Computed values

r2SCAN ΔSCF on r2SCAN+rVV10 geometries run on clean a-InGaZnO4 slab, N atom (bonded to 2 C and Zr) of intact adsorbed ZrCp(NMe2)3, surface concentration Γ = 0.86 nm⁻² (remark: its lab check passed, but had no case like this; one small patch, and a learned potential made the glass; at best metastable, as a reacted form is lower) finished: N 1s binding energy (referenced to the vacuum level of the adsorbate-free surface, calibrated to one measured line) = 403.31 eV
ωB97M-V//r2SCAN+rVV10 run on 4H-SiC(000-1) with bilayer-height steps and H termination away from the reaction site, reaction SiHCl3(g) → SiCl3* + H* (dissociative adsorption) at two neighbouring atoms of a step's edge (bare Si and bare Si), in-plane supercell area 2.62 nm² (remark: r2SCAN+rVV10 missed its lab check on barriers; a barrierless path may exist; a spin crossing wasn't calculated; a structure isn't fully relaxed; its electronic state is in doubt) finished: activation energy with respect to the adsorbed reactant = 0.14 eV, apparent barrier referenced to separated reactants = -0.32 eV, reverse barrier = 3.22 eV, overall energy barrier (largest rise from any state to a later one) = 0.14 eV
r2SCAN run on Σ19 (331)[1-10] symmetric tilt grain boundary in rock-salt MgO finished: radius of the largest sphere that contains no nucleus = 1.96 Å
PBEsol on r2SCAN geometries run on Ir on Ti's site in amorphous Ti38B25N37, mean over sites (remark: not checked against measurements; a learned potential made the glass; some hops differ from the host atom's; sites were chosen for an easy hop of the host's atom) finished: energy gained on bringing a Ti vacancy from far away to a neighbouring site = -0.23 eV, vacancy-assisted diffusion activation energy measured from the Ti self-diffusion value (difference of migration barriers, less the binding to the vacancy) = 0.80 eV
r2SCAN+rVV10 run on β-Si3N4(0001) with 6.0 NH2 and 6.0 NH per nm², loss peak (mostly the N-H stretch of weakly hydrogen-bonded NH bonded to two Si) in the infrared difference spectrum (after less before, reacting groups only, field normal to the surface, 20 cm-1 line width) of the step Mo(CO)6 → Mo(CO)5* + CO, 1.5 nm² cell (remark: not checked against measurements; the product may have lower forms) finished: infrared (IR) absorption intensity lost per simulation cell, as for one line of the same height = 22 km/mol
HSE06 (relaxed in HSE06) run on N2_i molecule in a-In-Ga-Zn-O at an In:Ga:Zn atomic ratio of 2:1:2, next to a void, where at charge 0 it settles as molecular N2, one N forming a 2.59 Å bond to In and the other lacking metal bonds, Fermi level at the bottom of the conduction band, N2 gas as the reference state (remark: a learned potential made the glass; not checked against measurements; without dispersion; one site in one model) finished: formation energy at charge 0 = 0.94 eV
ωB97M-V//r2SCAN+rVV10 with a CCSD(T) cluster correction run on OH-covered a-SiO2 with 4.1 OH nm⁻², reaction O-H* + O-SiHCl2* → (O)2SiHCl* + HCl (later ligand exchange; following O-H* + SiHCl3 → O-SiHCl2* + HCl; the grafted Si is bonded to one O of the surface), in-plane supercell area 1.45 nm² (remark: not checked against measurements; one patch of a glass that a learned potential made) finished: reaction energy to the separated products = 0.21 eV, reaction energy to the adsorbed products, before desorption = -0.11 eV, energy needed to release the adsorbed product into the gas phase = 0.32 eV
r2SCAN with semicore states run on amorphous Ga-Zn-O with Ga:Zn = 2:1, Zn atom (bonded to 4 O at 1.81 to 2.16 Å), undefected host, quenched structure no. 2 (remark: such values missed their lab check; a learned potential made the glass) finished: nuclear quadrupole coupling constant C_Q of ⁶⁷Zn = -43.1 MHz
r2SCAN on r2SCAN+rVV10 geometries run on clean Ru(0001), intact adsorbed EtCOOH, surface concentration Γ = 0.99 nm⁻² finished: work function of the adsorbate-covered surface = 4.07 eV
r2SCAN run on amorphous In-Zn-O with In:Zn = 2:1, O atom (neighbours In at 2.19 Å (which has 6 O), Zn at 2.21 Å (4 O), In at 2.24 Å (5 O), In at 2.27 Å (6 O), In at 2.41 Å (4 O); 2.98 Å from the defect) at an O vacancy (charge +1; the missing O was bonded to 3 In and 1 Zn; nearest metals In at 1.8 Å, In at 2.2 Å, Zn at 2.2 Å, In at 2.8 Å and In at 3.6 Å) (remark: a learned potential made the glass; it may ionize in a larger cell; this form is never the stable one in HSE06) finished: s-orbital spin population in the atom's PAW sphere = 0.008 electrons, p-projected spin density integrated over the atomic PAW sphere = 0.056 electrons
ωB97M-V//ωB97X-D3(BJ) run on gaseous SiF3I, name: trifluoroiodosilane finished: vertical ionization energy = 10.69 eV, adiabatic ionization energy = 10.27 eV
HSE06 run on a Si dangling bond (backed by two Si and one O) with added F near the interface of HfO2/SiO2 on Si(001), 0.5 Å into the Si from interface 4, the lower (001) face of Si against SiO2 (remark: one site in one model; the site was built around H, so may be tight; a lower structure may be missing; not checked against measurements) finished: ΔE_pass (molecular F2 reference, E_F at Si midgap, negative if exothermic) = -5.45 eV, passivation energy with HF, releasing 1/2 H2 (negative if exothermic, Fermi level at Si midgap) = -2.54 eV
r2SCAN+rVV10 run on one Pt atom on free-standing monolayer InSe with one Se vacancy in the upper face (remark: not checked against measurements) finished: trans-sheet penetration energy barrier measured from the deepest adsorption or binding site = 3.29 eV
rev-vdW-DF2 run on reaction Mo(PhEt)* + O* → Mo(cyclo[C(CHCH3)CHCHCHCHCH])* + OH* on Mo(111), PhEt: ethylbenzene (remark: this method puts whole depositions too far uphill) finished: energy change of the surface reaction, each species adsorbed on its own = 0.38 eV
RPBE + harmonic transition-state theory on rescaled rev-vdW-DF2 geometries and vibrations run on inward diffusion of Cl at the Si-terminated NiSi2(111) surface, 2.0 Cl atoms/nm², from its most stable site up to 2.58 Å deep to that 2.58 to 5.16 Å deep (remark: not checked against measurements; a host atom moved far off its site; metastable, as a structure with a displaced host atom lies over 1 eV lower; a whole plane shifted sideways, so it may depend on the slab's size) finished: rate constant at 200 °C expressed as log₁₀(k/s⁻¹) = 2.1, rate constant at 300 °C expressed as log₁₀(k/s⁻¹) = 4.0, rate constant at 400 °C expressed as log₁₀(k/s⁻¹) = 5.3
rev-vdW-DF2 run on CCH2CH2CCCHCHC* → CCH2CH2C* + CCHCHC* on Ir(111) precovered with 5.8 O atoms/nm², slab cell with a surface area of 1.03 nm² (remark: this method missed its lab check on clean surfaces' barriers; the layer rearranges into a higher form than its reference, and a lower one may exist; the barrier may be too high, as the path starts above the reactants' lowest state) finished: activation barrier relative to the adsorbed reactant = 1.52 eV